GaN:Sn (P6₃mc) with [Sn] = 6.1×10²⁰ cm⁻³ (1.39% of Ga sites) (neutral dopants in a periodic supercell, lattice constants fixed at the undoped r2SCAN values, 3m site symmetry) was studied in r²SCAN (remark: not checked against measurements), where its interatomic distance from Sn averaged over its first nearest neighbors (1NN) equals 2.055 Å, its shortest nearest-neighbour bond length at the tin atom equals 2.052 Å, its longest first-neighbour distance around the tin atom equals 2.063 Å, its magnitude of the Sn off-centring from the lattice site equals 0.01 Å and its mean NN distance d_NN of the replaced atom (undoped host) equals 1.948 Å. 4H-SiC (P63mc) doped with 7.6×10²⁰ cm⁻³ Sn (1.56% of the Si sublattice) (periodic array of neutral dopants, site beside 4 C (hexagonal), at the undoped r2SCAN lattice, site symmetry 3m) was studied in r²SCAN (remark: not checked against measurements; another form is close in energy, and other methods may prefer it), where its interatomic distance from Sn averaged over its first nearest neighbors (1NN) equals 2.088 Å, its shortest nearest-neighbour bond length at the tin atom equals 2.086 Å, its longest first-neighbour distance around the tin atom equals 2.093 Å, its magnitude of the Sn off-centring from the lattice site equals 0.01 Å, its mean NN distance d_NN of the replaced atom (undoped host) equals 1.888 Å and its average relative change in lattice parameter for an unconstrained cell equals 0.247 %. Within r²SCAN, P-4m2 Si3Ge with 2.5×10²⁰ Sn atoms/cm³ occupying 0.694% of the Si positions (ordered alloy, periodic array of neutral dopants, site beside 2 Si and 2 Ge, at the undoped r2SCAN lattice, site symmetry mm2) (remark: not checked against measurements; another form is close in energy, and other methods may prefer it) is found to have an interatomic distance from Sn averaged over its first nearest neighbors (1NN) of 2.551 Å, a shortest nearest-neighbour bond length at the tin atom of 2.537 Å, a longest first-neighbour distance around the tin atom of 2.566 Å, a magnitude of the Sn off-centring from the lattice site of 0.00 Å, a mean NN distance d_NN of the replaced atom (undoped host) of 2.379 Å and an average relative change in lattice parameter for an unconstrained cell of 0.101 %. Within r²SCAN, Sn-doped Ge (Fd-3m, 2.0×10²⁰ cm⁻³, 0.463 at.% substitutional Sn) (neutral dopants in a periodic supercell, lattice constants fixed at the undoped r2SCAN values, -43m site symmetry) (remark: not checked against measurements) is found to have an interatomic distance from Sn averaged over its first nearest neighbors (1NN) of 2.590 Å, a magnitude of the Sn off-centring from the lattice site of 0.00 Å and a mean NN distance d_NN of the replaced atom (undoped host) of 2.458 Å. Within r²SCAN, 3C-SiC (space group F-43m) doped with 1.8×10²¹ cm⁻³ Sn occupying 3.7% of the Si sites (neutral dopants in a periodic supercell, lattice constants fixed at the undoped r2SCAN values, -43m site symmetry) (remark: not checked against measurements) is found to have an interatomic distance from Sn averaged over its first nearest neighbors (1NN) of 2.071 Å, a magnitude of the Sn off-centring from the lattice site of 0.00 Å and a mean NN distance d_NN of the replaced atom (undoped host) of 1.887 Å.